Calculated properties

With r²SCAN+rVV10, we obtain for an S atom (bonded to 3 Co of the surface) of reacted COS (split into CO (on Co) and S (on Co)) on bare Co(0001) surface (adsorbed at a surface density of 1.19 × 10¹⁴ per cm²) (remark: other products may be lower) a shortest adsorbate–surface S–Co distance of 2.18 Å, a maximum bond length r_max(S–Co_surf) of 2.22 Å and a Δz above the uppermost heavy atom of the adsorbate-free surface of 1.7 Å.
With r²SCAN+rVV10, we obtain for RuCp2 adsorbed on bare rutile GeO2(110) (coverage 0.93 per nm², intact) (remark: not checked against measurements; depends on the slab's thickness) an adsorption energy, defined as E(adsorbate/surface) − E(surface) − E(free adsorbate) of -1.12 eV.
Calculations on the etch step (*C)2CH2 + H(g) → (*C)CH3 + *C• (H• breaking the C-C back bond; once the site has reacted with 1 H2) on hydrogen-terminated diamond(100) (2×1), a single H on every dimer atom (1.01 nm² surface cell) with transition-state theory on rev-vdW-DF2//r²SCAN+rVV10 (remark: r2SCAN+rVV10 missed its lab check on barriers; semilocal DFT tends to lower or remove radicals' barriers) yield a lg(r/s⁻¹) per free surface site at 25 °C, starting from the gas at a pressure of 1 Torr of -16.1, a lg(r/s⁻¹) per free surface site at 250 °C, starting from the gas at a pressure of 1 Torr of -7.1 and a lg(r/s⁻¹) per free surface site at 600 °C, starting from the gas at a pressure of 1 Torr of -2.3.
Calculations on antisite N on the O sublattice neighboring Al substituting for Si (NO–AlSi) in sinoite (N2OSi2) (ground-state structure at each charge state q) with HSE (remark: the pair may not be bound; not checked against measurements) yield a relaxation volume of the defect with charge -1, electron chemical potential at the VBM of 11.0 Å^3 and a ΔV_rel (q = -1, E_F = E_C) of 1.8 Å^3.
With r²SCAN+rVV10, we obtain for the reaction F(g) → F(surface) on F-adsorbed Rh(100) (θ = 20.9 F/nm², initially adsorbate-free surface) (1.15 nm² surface cell) (remark: this method missed its lab check; a rebuilt layer, which a real surface needn't reach; its electronic state is in doubt; r2SCAN+rVV10's magnetism here may be an artefact) an average reaction energy from zero to this coverage of -3.41 eV.
With PBEsol on HSE06 geometries, we obtain for Zn on Si's site next to interstitial Co in diamond cubic Si (space group Fd-3m) (charge 0, spin 1/2, about Cs symmetry, nucleus: Zn with 4 Si at 2.29 to 2.60 Å and 1 Co at 2.40 Å, part of the defect, 2.4 Å from the atom with the most spin) (remark: the ground state is unsure; may be spin-contaminated; the sign means little, as η is near 1) an eQV_zz/h (⁶⁷Zn) of 36.5 MHz.
With TASK, we obtain for a silicon vacancy close to the Si(001)/Si2N2O interface (in the silicon, 3.5 Å away from interface 1) (remark: one site in one model; one charge is only metastable; the same calculation in HSE06 missed its lab check) a -2/-3 trap level above the silicon valence band edge of 1.38 eV.
Calculations on the reaction Ir(MeCp)(chd)(g) + 6 HCOOH(g) → Ir(s) + C6H6(g) + 12 CO(g) + 21/2 H2(g) (chd: 1,3-cyclohexadiene) with optB88-vdW//rev-vdW-DF2 (remark: this method missed its lab check, putting depositions too far uphill) yield an electronic reaction energy ΔE_r of 12.84 eV, a ΔG_rxn (200 °C, each gas at 1 bar) of -0.81 eV, a ΔG_rxn (300 °C, each gas at 1 bar) of -3.09 eV and a ΔG_rxn (400 °C, each gas at 1 bar) of -5.38 eV.
With PBEsol on r²SCAN geometries, we obtain for an extra Sc atom in organosilicate glass (SiCOH) with two methyl groups to three Si (charge +2, Fermi level at mid-gap, mean over cells' lowest sites) (remark: not checked against measurements; the glass is a bond-switching model) a solution energy relative to bulk Sc of 1.13 eV and a dissolution energy with respect to a free Sc atom of -3.41 eV.
Calculations on the gas-phase reaction Si(NMe2)3(O2CH) → Si(NMe2)3 + O2CH with CCSD(T)//PBE0-D3(BJ) (remark: not checked against measurements; a large T1 diagnostic; the program warned about an electronic state) yield a bond dissociation energy at 298 K (as an enthalpy) of 536.6 kJ mol⁻¹.
Calculations on oxygen-vacancy–sulfur complex near the interface of an amorphous HfO2 film on amorphous SiO2 (distance from interface 1 into the amorphous HfO2: 0.3 Å) with HISS (remark: one site in one model; a lower structure may be missing; includes a wider rearrangement of the stack; not checked against measurements) yield a dissociation energy for release of a free S atom, defect charge q = +2 in both initial and final states of 1.63 eV and a binding energy of S relative to a free S atom (positive if bound), Fermi level at midgap of amorphous HfO2 of 3.75 eV.
With r²SCAN on r²SCAN+rVV10 geometries, we obtain for a surface Zr atom (bonded to 6 O, and to S of the adsorbate; 1.3 Å below the adsorbate-free surface's top heavy atom) beside intact adsorbed BuSH on hydroxylated m-ZrO2(-111) at a bridging OH coverage of 4.5 nm⁻² (adsorbed at a surface density of 0.75 × 10¹⁴ per cm²) (remark: at best metastable, as a reacted form is lower; a bond of the surface opens) a net Bader charge of the zirconium atom in the ground state of 2.63 e and a Bader atomic charge q(Zr) in the core-hole final state, hole charge counted of 2.64 e.
Calculations on the protonolysis reaction TaBr3Cl2(g) + HCl(g) → TaBr2Cl3(g) + HBr(g) with transition-state theory with Eckart tunneling on ωB97M-V//ωB97X-D3(BJ) (remark: this method missed its lab check on rates) yield a log10 k at 100 °C (high-pressure limit, k in cm³ molecule⁻¹ s⁻¹) of -16.1, a log10 k at 200 °C (high-pressure limit, k in cm³ molecule⁻¹ s⁻¹) of -15.5, a log10 k at 300 °C (high-pressure limit, k in cm³ molecule⁻¹ s⁻¹) of -15.0 and a log10 k at 400 °C (high-pressure limit, k in cm³ molecule⁻¹ s⁻¹) of -14.6.
With DD-PBE0 on HSE06 geometries, we obtain for Hf substituting for Ga (HfGa) in GaP (charge -1, spin 1, about C3v symmetry, nucleus: Ga with 4 P at 2.35 to 2.36 Å, 7.73 Å from the atom with the most spin, mean of 6 alike) an atomic spin population (Voronoi partitioning) of 0.006 electrons.
With rev-vdW-DF2//r²SCAN+rVV10, we obtain for the reaction O(surface) + H2S(g) → S(surface) + H2O(g) on initially bare rutile TiO2(110), after replacing 7.8 O per nm² by S (1.15 nm² surface cell) (remark: not checked against measurements; sensitive to the slab's thickness) an average reaction energy from zero to this coverage of 0.61 eV and a coverage-averaged reaction energy, 5.2 nm⁻² → this coverage of 0.57 eV.
Calculations on Au substituting for Cd (AuCd) in CdTe (total spin moment of 1 μB in the 0 charge state and 0 μB in the -1 charge state) with r²SCAN (remark: such barriers missed their lab check, and real ones can be far lower) yield a classical electron-capture energy barrier from the crossing of the configuration-coordinate curves, initial charge 0 of 1.05 eV, a Marcus barrier height for electron trapping at the defect with charge 0 of 1.69 eV and a Marcus barrier for valence-band hole capture by the -1 charge state of 0.07 eV.
Calculations on the reaction Ni(CH2CHCH2)Cp(g) + (CH3)2NNH2(g) → Ni(s) + 8/3 CH3CHCH2(g) + 2 HCN(g) with ωB97M-V with measured sublimation enthalpies (remark: this method missed its lab check) yield a reaction enthalpy at 298 K of -0.50 eV.
Calculations on an O atom (bonded to 4 In; to 3 In and 1 Ga without the defect; 3.35 Å from the defect) at an O vacancy (charge 0; the missing O was bonded to 3 In and 1 Ga; nearest metals Ga at 1.5 Å, In at 2.2 Å, In at 2.2 Å, In at 2.8 Å and In at 3.6 Å) in amorphous oxide with a metal composition of In:Ga:Zn = 10:1:1 with r²SCAN (remark: such values missed their lab check; a learned potential made the glass; the structure isn't a minimum in HSE06; includes a lasting rearrangement of the glass) yield a ¹⁷O quadrupolar coupling constant C_Q of 2.23 MHz and an EFG tensor asymmetry of 0.76.
Calculations on HF-dosed m-HfO2(-111), initially clean, at an uptake of 5.3 HF nm⁻² (1.31 nm² surface cell) with rev-vdW-DF2//r²SCAN+rVV10 (remark: a rebuilt layer, which a real surface needn't reach) yield a ΔE_vac vs. the unmodified surface (referenced to the potential deep in the slab) of 0.02 eV.
With LAK on r²SCAN geometries, we obtain for a Ga atom (neighbours O at 1.83, 1.86 and 2.02 Å; H at 1.95 Å; nearest metal Ga at 2.59 Å; 1.85 Å from the defect) with the most spin in its sphere at an O vacancy holding one H (charge 0; as H on metal; the missing O was bonded to 3 Ga; nearest metals Ga at 1.8 Å, Ga at 1.9 Å, Ga at 2.5 Å, Ga at 3.0 Å and Zn at 3.0 Å) in a-GaZnO (Ga:Zn = 5:1) (remark: a learned potential made the glass; this form is never the stable one in HSE06) an atomic s spin population ρ_s in the PAW sphere of 0.082 electrons, a p-projected spin density integrated over the atomic PAW sphere of 0.104 electrons and a d component of the site-projected spin magnetisation (PAW sphere) of 0.012 electrons.
With HISS, we obtain for a Ga-site vacancy neighboring Be substituting for Ga (VGa–BeGa) in GaN (total spin moment of 2 μB in the +2 charge state and 1 μB in the +1 charge state) (remark: the same atoms are lower as another defect; such values missed their lab check) a lattice relaxation energy in charge state +2, starting from the relaxed structure of charge state +1 of 0.76 eV, an electron–phonon coupling strength (Huang–Rhys factor) in charge state +2, from the geometry of charge state +1 of 18, a 1D effective phonon energy ħΩ, charge +2, +2/+1 CCD of 37 meV, a lattice relaxation energy in charge state +1, starting from the relaxed structure of charge state +2 of 0.77 eV, an electron–phonon coupling strength (Huang–Rhys factor) in charge state +1, from the geometry of charge state +2 of 18 and a 1D effective phonon energy ħΩ, charge +1, +2/+1 CCD of 38 meV.
Calculations on Pd substituting for Mg (PdMg) in MgO (total spin moment of 1 μB in the -1 charge state and 0 μB in the -2 charge state) with HSE yield an E(1-/2-) - E_VBM of 5.82 eV and an E_CBM - E(1-/2-) of 0.71 eV.
With rev-vdW-DF2 on r²SCAN+rVV10 geometries, we obtain for the reaction Hf-O + NH3 → Hf-NH2 + H-O of one molecule with one Hf-O bond in a-Hf2Si2O5N2 (at one Hf–O–Hf linkage of 147°, 1.96 Å breaking bond selected for a low-energy final state, target Hf bonded to 6 O, leaving O to 2 Hf) (remark: not checked against measurements; a learned potential made the glass; other bonds change too; the search is unsure in glasses with a metal) an initial-state energy (molecule next to the bond) referenced to the free gas and the bare glass of -1.25 eV.
Calculations on an interstitial S atom in the subsurface layers of the Al/Co-terminated CoAl(110) slab (1.5 S/nm², most stable site at a depth of 2.15–4.3 Å) with RPBE on rescaled rev-vdW-DF2 geometries (remark: the same calculation in rev-vdW-DF2 missed its lab check on pure metals; magnetic, but relaxed without spin; metastable, as a structure with a displaced host atom lies lower) yield a sulfur absorption energy from H2S gas with release of H2 gas (positive = endothermic) of 4.76 eV and an E − E(S on surface) of 6.38 eV.